Computed values

PI3 in #160; HSE06+D3; volume per atom: 37.4 Å³ per atom
Cs2AgGaBr6 in R-3m; HSE06; calculated energy gap: 1.82 eV
ordered Cs0.5Li0.5Cl in #129; HSE06; calculated energy gap: 6.49 eV
CuCrCl4 in #123; r2SCAN; total magnetic moment per atom: 0.00 μB per atom
TlCrBr3 in C2/c; r2SCAN; enthalpy of formation: -1.00 eV atom⁻¹
ScAlSi in #216; r2SCAN; ρ_calc: 2.95 g/cm3; formation energy with respect to competing phases: 409 meV atom⁻¹; cohesive energy of the solid: 4.31 eV atom⁻¹; total DOS at the Fermi energy: 0.48 per eV per atom
CsNaAgF6 in #129; r2SCAN; ρ_calc: 3.64 g/cm3; cohesive energy of the solid: 3.03 eV atom⁻¹
La2VO5 in I4mm; r2SCAN; total magnetic moment per atom: 0.00 μB per atom
La3TiVN6 in I4mm, no spin; PBE; volume per atom: 14.3 Å³ per atom
FeMoO3 in P-1; r2SCAN+U; ρ_calc: 5.85 g/cm3; formation energy with respect to competing phases: 70 meV atom⁻¹
Sc5FeGe2 in #63; PBEsol; enthalpy of formation: -0.60 eV atom⁻¹
Zr3Ta2Si3 in #193; PBE; enthalpy of formation: -0.78 eV atom⁻¹